{"compound": "wurtzite AlN", "space_group": "P63mc", "system": "interstitial N, charge 0, Cs symmetry", "method": "PBEsol at r2SCAN's lattice", "bond length r(N–N) in the defect center [Å]": 1.376}